Simulation summary

Q: What does hybrid DFT (HSE06) give for an iridium-on-silicon substitution (Ir$_{Si}$) in β-SiC (3C polytype, charge 0, spin 1/2, about Cs symmetry, nucleus: Ir with 4 C at 1.99 to 2.00 Å, part of the defect and with the most spin) (remark: transition-metal guests' couplings missed their lab check; probably depends on the cell's size; much of the isotropic part may be the PAW potential's error; the PAW potential made test molecules' isotropic parts too large; the orbital term is left out, and may be large; the isotropic part lacks core polarization; in a test radical the isotropic part was over 25% off the all-electron value)?
A: The smallest-magnitude principal value of the ¹⁹³Ir hyperfine tensor is 6.33 MHz, the principal value of A(¹⁹³Ir) of intermediate magnitude is -33.4 MHz and the largest-magnitude principal value of the ¹⁹³Ir hyperfine tensor is -33.7 MHz.